With PBE, we obtain for CrAu₄ (I4/m, no. 87) a volume per atom of 17.4 A^3/atom.

With r2SCAN, we obtain for ordered TiGe₀.₂₅Si₁.₇₅ (C2, no. 5) ([001] axis strained by +3%, remaining dimensions unchanged) (remark: doubtful: the average over energy may be far from the value at the Fermi level itself, and can even change the other way) an average DOS within approximately ±0.4 eV of the Fermi level of 0.339 states/eV per atom.

With PET-MAD-S 1.6+D3(BJ) (machine-learned potential), we obtain for SrPbH₄ (P4/nmm, no. 129) a volume per atom of 14.5 A^3/atom.

Calculations on Al₃NPAs (P3m1, no. 156) (uniaxial strain ε = -1.5% along [0001]) with HSE03 yield a calculated Eg of 0.00 eV.

With PBE, we obtain for Ni₃AgAl₄ (Cmmm, no. 65) ((001) in-plane biaxial strain of +1.5%, no out-of-plane cell relaxation) an average DOS within approximately ±0.2 eV of the Fermi level of 0.329 states/eV per atom.

Calculations on GeS (R3m, no. 160) with PET-OMAD-S (machine-learned potential) (remark: doubtful: it includes the strain energy of another functional's geometry) yield an energy relative to the rock-salt phase of -5.21 meV per atom.

Calculations on RbKTa₂O₆ (Amm2, no. 38) with MACE-MPA-0 (machine-learned potential) yield a ΔEf of -2.77 eV atom⁻¹.

With optB88-vdW, we obtain for hcp Hf (P6₃/mmc, no. 194) (remark: doubtful) a mean magnitude of the group velocity on the Fermi surface of 3.613 10⁵ m/s.

With LDA, we obtain for Li₃Co₂NiO₆ (C2/m, no. 12) (remark: doubtful: it includes the strain energy of another functional's geometry) a ΔEf of -1.80 eV atom⁻¹.

Calculations on MnFe2Co (P-6m2) with MACE-MPA-0 (machine-learned potential) yield a ΔEf of 0.06 eV atom⁻¹.

With LDA, we obtain for NaMgP (P6₃mc, no. 186) ((0001)-plane biaxial strain: +2.25%) (remark: doubtful) a static relative permittivity of 11.6.

Calculations on SiO₂ (P6₄22, no. 181) ((0001)-plane biaxial strain: +3%) with MS2 (remark: doubtful) yield a hole effective mass (harmonic mean over directions) of 2.581 m0.